Calculated properties

crystal & space group & functional & result \\
\hline
C8H22N2O7 & P21 & r2SCAN + spin-orbit coupling & spin splitting ΔE_VB 1 meV; conduction-band spin splitting 0.00 meV \\
CaZrGeO5 & P-1 & r2SCAN + spin-orbit coupling & spin splitting ΔE_VB 0.00 meV; valence-band spin-splitting coefficient α 0.00 eV Å; conduction-band spin splitting 0.00 meV; CB spin-splitting coefficient α 0.00 eV Å \\
C13H8O3S & C2/c & r2SCAN + spin-orbit coupling & spin splitting ΔE_VB 0.00 meV; valence-band spin-splitting coefficient α 0.00 eV Å; conduction-band spin splitting 0.00 meV; CB spin-splitting coefficient α 0.00 eV Å \\
Mg3UN4 & I4/mmm & r2SCAN + spin-orbit coupling & spin splitting ΔE_VB 0.00 meV; valence-band spin-splitting coefficient α 0.00 eV Å; conduction-band spin splitting 0.00 meV; CB spin-splitting coefficient α 0.00 eV Å \\
LaSc3Te6 & P21/m & r2SCAN + spin-orbit coupling & spin splitting ΔE_VB 0.00 meV; valence-band spin-splitting coefficient α 0.00 eV Å; conduction-band spin splitting 0.00 meV; CB spin-splitting coefficient α 0.00 eV Å \\
InSbS4 & Imma & r2SCAN + spin-orbit coupling & spin splitting ΔE_VB 0.00 meV; valence-band spin-splitting coefficient α 0.00 eV Å; conduction-band spin splitting 0.00 meV; CB spin-splitting coefficient α 0.00 eV Å \\
C7H7Cl2NO2S & P-1 & r2SCAN + spin-orbit coupling & spin splitting ΔE_VB 0.00 meV; valence-band spin-splitting coefficient α 0.00 eV Å; conduction-band spin splitting 0.00 meV; CB spin-splitting coefficient α 0.00 eV Å \\
Y4TiSi2O9F6 & Cmcm & r2SCAN + spin-orbit coupling & spin splitting ΔE_VB 0.00 meV; valence-band spin-splitting coefficient α 0.00 eV Å; conduction-band spin splitting 0.00 meV; CB spin-splitting coefficient α 0.00 eV Å \\
SrScF5 & Immm & r2SCAN + spin-orbit coupling & spin splitting ΔE_VB 0.00 meV; valence-band spin-splitting coefficient α 0.00 eV Å; conduction-band spin splitting 0.00 meV; CB spin-splitting coefficient α 0.00 eV Å \\
C18H12CuKN2O2 & P-1 & r2SCAN + spin-orbit coupling & spin splitting ΔE_VB 0.00 meV; valence-band spin-splitting coefficient α 0.00 eV Å; conduction-band spin splitting 0.00 meV; CB spin-splitting coefficient α 0.00 eV Å \\
C15H9Br2NO3 & P-1 & r2SCAN + spin-orbit coupling & spin splitting ΔE_VB 0.00 meV; valence-band spin-splitting coefficient α 0.00 eV Å; conduction-band spin splitting 0.00 meV; CB spin-splitting coefficient α 0.00 eV Å \\
Rb2TlCaBr5 & P4/mmm & r2SCAN + spin-orbit coupling & spin splitting ΔE_VB 0.00 meV; valence-band spin-splitting coefficient α 0.00 eV Å; conduction-band spin splitting 0.00 meV; CB spin-splitting coefficient α 0.00 eV Å \\
C2H7ClN4O4S & P-1 & r2SCAN + spin-orbit coupling & spin splitting ΔE_VB 0.00 meV; valence-band spin-splitting coefficient α 0.00 eV Å; conduction-band spin splitting 0.00 meV; CB spin-splitting coefficient α 0.00 eV Å \\
Ba2ZrTe2S2 & I4/mmm & r2SCAN + spin-orbit coupling & spin splitting ΔE_VB 0.00 meV; valence-band spin-splitting coefficient α 0.00 eV Å; conduction-band spin splitting 0.00 meV; CB spin-splitting coefficient α 0.00 eV Å \\
C14H10Br2N2 & P21/c & r2SCAN + spin-orbit coupling & spin splitting ΔE_VB 0.00 meV; valence-band spin-splitting coefficient α 0.00 eV Å; conduction-band spin splitting 0.00 meV; CB spin-splitting coefficient α 0.00 eV Å \\
Li2Cr2O7·2H2O & C2/c & r2SCAN + spin-orbit coupling & spin splitting ΔE_VB 0.00 meV; valence-band spin-splitting coefficient α 0.00 eV Å; conduction-band spin splitting 0.00 meV; CB spin-splitting coefficient α 0.00 eV Å \\
PbUO4 & C2/c & r2SCAN + spin-orbit coupling & spin splitting ΔE_VB 0.00 meV; valence-band spin-splitting coefficient α 0.00 eV Å; conduction-band spin splitting 0.00 meV; CB spin-splitting coefficient α 0.00 eV Å \\
Cs3Rb4NaBr8 & R-3m & r2SCAN + spin-orbit coupling & spin splitting ΔE_VB 0.00 meV; valence-band spin-splitting coefficient α 0.00 eV Å; conduction-band spin splitting 0.00 meV; CB spin-splitting coefficient α 0.00 eV Å \\
Rb2TlMgF5 & Immm & r2SCAN + spin-orbit coupling & spin splitting ΔE_VB 0.00 meV; valence-band spin-splitting coefficient α 0.00 eV Å; conduction-band spin splitting 0.00 meV; CB spin-splitting coefficient α 0.00 eV Å \\
PbSiF6 & R-3m & r2SCAN + spin-orbit coupling & spin splitting ΔE_VB 0.00 meV; valence-band spin-splitting coefficient α 0.00 eV Å; conduction-band spin splitting 0.00 meV; CB spin-splitting coefficient α 0.00 eV Å \\
Ba3La2UP6 & C2/m & r2SCAN + spin-orbit coupling & spin splitting ΔE_VB 0.00 meV; valence-band spin-splitting coefficient α 0.00 eV Å; conduction-band spin splitting 0.00 meV; CB spin-splitting coefficient α 0.00 eV Å \\
Rb2LiCaCl5 & Cmc21 & r2SCAN + spin-orbit coupling & spin splitting ΔE_VB 0.00 meV; conduction-band spin splitting 0.00 meV \\
Ag2AlSbTe4 & I-4 & r2SCAN + spin-orbit coupling & spin splitting ΔE_VB 200 meV; conduction-band spin splitting 64 meV; CB spin-splitting coefficient α 0.58 eV Å \\
K2PtI6 & P4/mnc & r2SCAN + spin-orbit coupling & spin splitting ΔE_VB 0.00 meV; valence-band spin-splitting coefficient α 0.00 eV Å; conduction-band spin splitting 0.00 meV; CB spin-splitting coefficient α 0.00 eV Å \\
AlAsO3 & R-3 & r2SCAN + spin-orbit coupling & spin splitting ΔE_VB 0.00 meV; valence-band spin-splitting coefficient α 0.00 eV Å; conduction-band spin splitting 0.00 meV; CB spin-splitting coefficient α 0.00 eV Å \\
Rb2YbI4 & I4/mmm & r2SCAN + spin-orbit coupling & spin splitting ΔE_VB 0.00 meV; valence-band spin-splitting coefficient α 0.00 eV Å; conduction-band spin splitting 0.00 meV; CB spin-splitting coefficient α 0.00 eV Å \\
Li2SnGeSe4 & Cm & r2SCAN + spin-orbit coupling & spin splitting ΔE_VB 90 meV; conduction-band spin splitting 21 meV \\
BeS & R3m & r2SCAN + spin-orbit coupling & spin splitting ΔE_VB 0.00 meV; conduction-band spin splitting 0.00 meV \\
Sr3GeCl2 & Immm & r2SCAN + spin-orbit coupling & spin splitting ΔE_VB 0.00 meV; valence-band spin-splitting coefficient α 0.00 eV Å; conduction-band spin splitting 0.00 meV; CB spin-splitting coefficient α 0.00 eV Å \\
IrAsS & Pca21 & r2SCAN + spin-orbit coupling & spin splitting ΔE_VB 110 meV; conduction-band spin splitting 11 meV; CB spin-splitting coefficient α 0.24 eV Å \\
Rb2PtSeS & Imm2 & r2SCAN + spin-orbit coupling & spin splitting ΔE_VB 5 meV; conduction-band spin splitting 90 meV \\
RbCuTiSeS2 & P21/m & r2SCAN + spin-orbit coupling & spin splitting ΔE_VB 0.00 meV; valence-band spin-splitting coefficient α 0.00 eV Å; conduction-band spin splitting 0.00 meV; CB spin-splitting coefficient α 0.00 eV Å \\